amorphous InGaZnO4 with 6.9 OH per nm², surface In atom (bonded to 4 O, and to 2 F of the adsorbate; 1.3 Å below the adsorbate-free surface's top heavy atom) beside intact adsorbed WF6, coverage 0.86 per nm²; r2SCAN ΔSCF on r2SCAN+rVV10 geometries (remark: its lab check passed, but had no case like this; one small patch, and a learned potential made the glass; the surface is metastable, as it has a lower form; a bond of the surface opens); In 3d5/2 core-level shift with respect to the substrate line 0.80 eV; In 3d5/2 initial-state shift vs. the substrate line 0.43 eV; final-state (screening) contribution to the In 3d5/2 binding energy shift from the substrate line 0.37 eV